| crystal | case | functional | remark | log10 of the pre-exponential factor for the reaction from the adsorbed state in s⁻¹ at 250 °C | log10 of the rate constant from the adsorbed state in s⁻¹ at 250 °C |
|---|---|---|---|---|---|
| clean W(110) | reaction HfCpCl3 → C5H4Cl3Hf* + H* (by C-H scission; HfCpCl3 = trichloro(cyclopentadienyl)hafnium) at a full inhibitor layer of acetylacetone (enol) (bound by Hacac → C5H7O2* + ½ H2; 2.7 per nm²), at a gas pressure of 10 Pa, in a 1.48 nm² simulation cell | transition-state theory on r2SCAN+rVV10 | not checked against measurements; with estimated vibrations | 12.2 | -16.4 |
| TiN(111) with θ(O) = 1 at the next N sites and θ(H) = 1/3 on top of the O | reaction RuCp2 → C10H9Ru* + H* (by C-H scission; RuCp2 = bis(cyclopentadienyl)ruthenium), at a gas pressure of 10 Pa, in a 0.93 nm² simulation cell | transition-state theory on r2SCAN+rVV10 | this method missed its lab check on sticking probabilities; a structure isn't fully relaxed; with estimated vibrations | 13.0 | -21.6 |